First-principles data

| crystal | space group | system | theory | remark | highest Γ-point phonon frequency [cm-1] |
|---|---|---|---|---|---|
| orthorhombic H$_{5}$NCl$_{2}$ | #44 | pressure: 2 GPa | r2SCAN+D3(BJ) | without LO-TO splitting | 3286 |